Calculated properties

interface between SiO<sub>2</sub> and Si(001) in model 3, Si dangling bond (backed by three Si, a model of the Pb1 centre) with added H near the interface, at a depth of 1.1 Å in the Si from interface 1 | HISS (remark: one site in one model; shallow levels aren't counted; a lower structure may be missing) | thermodynamically stable charge state across the entire band gap of Si 0.00 e
vacant N site with S introduced at the defect near the boundary between Si<sub>3</sub>N<sub>4</sub> and (001)-oriented Si, at a depth of 0.1 Å in the Si from interface 1 | HSE06 (remark: one site in one model; shallow levels aren't counted) | thermodynamically stable charge state across the entire band gap of Si 1 e
trivalent Si center back-bonded to two N atoms and one O atom near the Si(001)/Si<sub>4</sub>O<sub>5</sub>N<sub>2</sub> interface, 4.1 Å into the a-Si<sub>4</sub>O<sub>5</sub>N<sub>2</sub> from interface 1 | HSE06 (remark: one site in one model; shallow levels aren't counted) | thermodynamically stable charge state across the entire band gap of Si 0.00 e
a Si dangling bond (backed by two Si and one O) with added OH near the interface of La-doped HfO2/SiO2 on Si(001), 0.4 Å into the Si from interface 4, the lower (001) face of Si against SiO2 | HSE06 (remark: one site in one model; shallow levels aren't counted; a lower structure may be missing) | thermodynamically stable charge state across the entire band gap of Si 0.00 e